Calculated properties

Ca2Pt3AgGe4 in P-4m2, point defect V(Ca)×, relative to the pure elements, supercell of 30 atoms / r2SCAN / defect formation energy 3.6 eV
TiHf2NbO8 in P1, neutral Hf interstitial, 36-atom cell, from the pure elements / r2SCAN (remark: doubtful: it includes the strain energy of another functional's geometry) / defect formation energy 2.0 eV
Nb14PtSn in Cmmm, point defect Sn(Nb)× (site 5 of 6), relative to the pure elements, supercell of 32 atoms / PBEsol / defect formation energy -0.2 eV
Cr2TiO4 in Fddd, point defect O(i)×, relative to the pure elements, supercell of 28 atoms / r2SCAN / defect formation energy -2.3 eV
CrPd14Te in P4/mmm, point defect V(Pd)× (site 3 of 5), relative to the pure elements, supercell of 32 atoms / r2SCAN / defect formation energy 1.5 eV
Sr2SbSnAs in P-1, point defect V(Sn)×, relative to the pure elements, supercell of 30 atoms / r²SCAN+SOC (remark: doubtful: it includes the strain energy of another functional's geometry) / defect formation energy 1.3 eV
LaIrCoP2 in I-4m2, neutral Ir-on-La antisite, 25-atom cell, from the pure elements / HSE06 (remark: doubtful: it includes the strain energy of another functional's geometry) / defect formation energy 4.2 eV
YInSe3 in R3c, point defect V(Se)×, relative to the pure elements, supercell of 30 atoms / PBEsol / defect formation energy 2.1 eV
Sr3LaFe4O12 in Im-3m, point defect La(Sr)×, relative to the pure elements, supercell of 40 atoms / HSE06 (remark: doubtful: it includes the strain energy of another functional's geometry) / defect formation energy -3.0 eV
Ga3Al5As8 in Cm, neutral Al vacancy (site 4 of 4), 32-atom cell, from the pure elements / MACE-MPA-0 (machine-learned potential) / defect formation energy 3.1 eV
Cs2Sn2O3 in R-3m, point defect V(Cs)× (site 1 of 2), relative to the pure elements, supercell of 28 atoms / PBEsol / defect formation energy 2.7 eV
CoPdAs6 in C2/m, point defect O(i)×, relative to the pure elements, supercell of 32 atoms / r2SCAN / defect formation energy -1.0 eV
Ba2Au5Ag5 in Pmmm, point defect V(Ag)× (next to 3 Ag and 5 Au), relative to the pure elements, supercell of 24 atoms / PBEsol / defect formation energy 0.8 eV
ordered W0.125Mo0.875 in P4/mmm, point defect V(W)×, 32-atom simulation cell, W-rich chemical potentials / r²SCAN+SOC (remark: doubtful) / defect formation energy 3.1 eV
NaPd3Si2 in Imm2, point defect V(Si)× (site 1 of 2), relative to the pure elements, supercell of 36 atoms / HSE06 (remark: doubtful: it includes the strain energy of another functional's geometry) / defect formation energy 2.2 eV
La2ScFeO6 in P-1, point defect V(O)× (site 2 of 3), relative to the pure elements, supercell of 30 atoms / HSE06 (remark: not the ground state; doubtful: it includes the strain energy of another functional's geometry) / defect formation energy 5.2 eV
Cs2Cd2SPo2 in C2/m, point defect Cd(Po)×, relative to the pure elements, supercell of 28 atoms / PBEsol / defect formation energy 2.3 eV
Ta4W3 in I4/mmm, point defect V(W)× (next to 4 Ta and 4 W), 35-atom simulation cell, W-rich chemical potentials / BEEF-vdW (remark: doubtful: it includes the strain energy of another functional's geometry) / defect formation energy 3.7 eV
Pt5PdAg2 in C2/m, point defect V(Pd)×, relative to the pure elements, supercell of 32 atoms / r2SCAN / defect formation energy 0.6 eV
KCuS in P6_3/mmc, point defect V(Cu)×, relative to the pure elements, supercell of 24 atoms / PET-OMat-S (machine-learned potential) / defect formation energy 0.0 eV
BeZnTe2 in P-4m2, neutral Zn vacancy, 32-atom cell, from the pure elements / PBEsol+D3(BJ) (remark: doubtful: it includes the strain energy of another functional's geometry) / defect formation energy 2.4 eV
Zr3Co2Cu3 in P31m, point defect Cu(Zr)×, relative to the pure elements, supercell of 24 atoms / PET-OMat-S (machine-learned potential) / defect formation energy 1.7 eV
ScTaRuIr in F-43m, neutral Ru-on-Sc antisite, 32-atom cell, from the pure elements / r²SCAN+SOC / defect formation energy 1.6 eV
Sc8CS4 in R-3m, point defect Ar(i)×, relative to the pure elements, supercell of 26 atoms / r2SCAN / defect formation energy 4.1 eV
Pb3Cd2S5 in C2/m, point defect V(S)× (site 2 of 3), relative to the pure elements, supercell of 30 atoms / PBEsol / defect formation energy 2.2 eV
LaFeRuGe2 in I-4m2, point defect V(Ge)×, relative to the pure elements, supercell of 25 atoms / HSE06 (remark: doubtful: it includes the strain energy of another functional's geometry) / defect formation energy -2.5 eV
In6AlPSb6 in P1, neutral Sb vacancy (site 6 of 6), 28-atom cell, from the pure elements / r²SCAN+D3(BJ) / defect formation energy 2.6 eV
La2Ag2SiSn in P3m1, neutral N interstitial, 24-atom cell, from the pure elements / PBEsol / defect formation energy -1.2 eV
V3PdCu in I4mm, point defect Vac(Cu)×, relative to the pure elements, supercell of 25 atoms / PET-MAD-S 1.6 (machine-learned potential) / defect formation energy 1.2 eV
Ca2RhPdSn4 in Amm2, point defect Ca(Rh)×, relative to the pure elements, supercell of 32 atoms / optB88-vdW (remark: doubtful: it includes the strain energy of another functional's geometry) / defect formation energy 1.5 eV
Mg3Rh3Bi in R-3m, neutral Bi vacancy, 28-atom cell, from the pure elements / revTPSS (remark: doubtful: it includes the strain energy of another functional's geometry) / defect formation energy 2.9 eV
Zr2PtS6 in P-3m1, point defect Pt(Zr)×, relative to the pure elements, supercell of 36 atoms / HSE06+D3(BJ) (remark: doubtful: it includes the strain energy of another functional's geometry) / defect formation energy 5.2 eV